Computed values

TiCr2SiC4 (P3m1) by DFT (PBEsol) => lowest optical phonon at the zone centre (negative if imaginary) 124.3 cm⁻¹
Ta2CrMn3 (R-3m) by PBEsol+SOC => density of states within about 0.4 eV of the Fermi level 1.250 states/eV per atom, largest spin moment on one atom 0.847 μB, largest orbital moment on one atom, in size 0.007 μB
Al4P3Sb (Amm2), +1% uniaxial strain along [100] by DFT (PBEsol) => longest distance from Sb to its first shell of neighbours 2.580 Å, mean transverse strain -0.261 %
ZnSbAs2 (Cm) by HISS => density of states within about 0.2 eV of the Fermi level 0.252 states/eV per atom
RbTlIn2Cl4 (P2/m) by HSE06 hybrid DFT => theoretical band gap 2.91 eV
Ga5P2As2Sb (I-4m2) by DFT (PBEsol) => bulk modulus 71 GPa
Ti2VSn (P4/mmm), on the lattice of Ti2TaSn by optB86b-vdW => density of states within about 0.2 eV of the Fermi level 0.924 states/eV per atom, mean Fermi velocity 2.661 10⁵ m/s
ZrTiSe2S2 (P2/m) by DFT-LDA => volume 20.5 Å³ per atom
Hf2ZrRh6Ga3 (Immm) by r2SCAN+SOC => volume 15.4 Å³ per atom
Cu4SnSiS6 (Cm) by DFT (PBEsol) => volume 18.3 Å³ per atom
rock salt PbSe (Fm-3m), uniaxial strain ∥ [111]: -3.6% by r2SCAN meta-GGA => energy relative to the unstrained cell 5.707 meV/atom, uniaxial stress, positive in tension -1.657 GPa
Ru2AuAl3 (Cmmm) by DFT (PBEsol) => formation energy -0.65 eV per atom
Zn6S5Te (Cm), -1% uniaxial strain along [010] by HSE06 hybrid DFT => longest distance from Zn to its first shell of neighbours 2.595 Å, mean transverse strain 0.282 %
PbSiS2Se2 (C2) by DFT (PBEsol) (remark: doubtful: the gap is so narrow that the bands may be inverted) => hole mass (harmonic mean over directions) 0.382 m_e
HfCuSi2 (P4/nmm), (001)-plane biaxial strain: -2.4% by r2SCAN meta-GGA (remark: without LO-TO splitting) => highest zone-center phonon frequency 374 cm⁻¹
CuAlF6 (R-3) by DFT (PBEsol) => shear modulus (Hill average) 51.01 GPa, Young's modulus (Hill average) 114.0 GPa, elastic constant C11 100.8 GPa, elastic constant C12 -11.20 GPa, elastic constant C13 42.27 GPa, elastic constant C33 144.0 GPa
PrAuPb (P63mc) by optPBE-vdW => volume 27.3 Å³ per atom
Ga2AlB3N2P4 (Cm) by HSE06 hybrid DFT => theoretical band gap 1.06 eV
Sr2AuCu (R3m) by r2SCAN meta-GGA => resistivity at 300 K 12.9 μΩ cm
InAl3P2Sb2 (R3m) by PET-OMAD-S (machine-learned potential) => formation energy -0.22 eV per atom
MgGa2SiN4 (I-42m), at 6 gigapascals by DFT-LDA => theoretical smallest direct gap 3.419 eV
In3AlSb2As2 (R3m), +2.4% biaxial strain parallel to (0001), zero out-of-plane strain by DFT-LDA => density of states within about 0.2 eV of the Fermi level 0.044 states/eV per atom
ordered AlAs0.75Sb0.25 (R3m) by DFT-LDA => bulk modulus 68 GPa
Ti3Se2Te4 (P-3m1) by rVV10 => lowest optical phonon at the zone centre (negative if imaginary) 22.06 cm⁻¹
YPt2Al3 (P6/mmm) by DFT (PBEsol) => bulk modulus 141 GPa
D03 Fe3Ga, at 6 gigapascals by DFT (PBEsol) => theoretical band gap 0.00 eV
LaCoO3 (R-3c) by HSE06 hybrid DFT => highest zone-centre vibration of the computed cell 741.2 cm⁻¹
Hf2ZrSSe5 (Cm), (001)-plane biaxial strain: +1% by vdW-DF3-opt1 => theoretical band gap 0.61 eV
cubic BaZrO3 (Pm-3m), [110]–[001] shear strain: +3% by r2SCAN+D3(BJ)-ATM => energy relative to the unstrained cell 3.809 meV/atom, shear stress 2.753 GPa
Ru2CoAl3 (Cmmm) by SevenNet-l3i5 (machine-learned potential) => formation energy -0.69 eV per atom
TiGeSi (C2/m) by r2SCAN meta-GGA => density 5.495 g/cm³, mean distance to the nearest neighbour 2.679 Å, lattice constant a 9.217 Å, lattice constant b 3.032 Å, lattice constant c 6.932 Å, β of the conventional cell 112.0 °
Na2RuCl6 (R-3) by rVV10 => net magnetic moment 0.22 μB per atom